Crystal & Symmetry & Functional & Magnetic moment per atom [μB/atom] \\
\hline
ZnCuSe2 & P3m1 & DFT-r2SCAN & 0.00 \\
TaHgLiS4 & I-4 & r2SCAN+rVV10 & 0.00 \\
Au3Sc & I4/mmm & DFT-r2SCAN & 0.00 \\
SnWMo2O8 & C2/m & DFT-r2SCAN & 0.00 \\
TiLi2Cs2O4 & P-1 & DFT-HSE06 & 0.00 \\
Ti3C2Se & P63/mmc & DFT-r2SCAN & 0.00 \\
Bi2Ti2O7 & P212121 & r2SCAN+rVV10 & 0.00 \\
NbVTc2 & Fm-3m & DFT-r2SCAN & 0.00 \\